Calculated properties

Calculations on TiCrB in P-62m with GGA-PBE yield a density of states within about 0.4 eV of the Fermi energy of 0.791 states/eV per atom, a spin polarization around the Fermi energy of 21.51 % and a highest spin magnetic moment among all atomic sites of 0.856 Bohr magnetons.

With HSE06 hybrid DFT, we obtain for ordered Hf₀.₅Ti₀.₅O₂(100) in Pmma, No. 51 (3.9-Å-thick slab) a calculated smallest direct gap of 4.665 eV.

With GGA-PBEsol, we obtain for rocksalt LuS(110) in Fm3̄m, No. 225 (5.6-Å-thick slab) (remark: doubtful) a density of states within about 0.2 eV of the Fermi energy of 0.637 states/eV per atom.

With r2SCAN meta-GGA, we obtain for a neutral Nb vacancy in TiNbGe4 in F222 (36-atom cell) a density of states within about 0.4 eV of the Fermi energy of 0.362 states/eV per atom.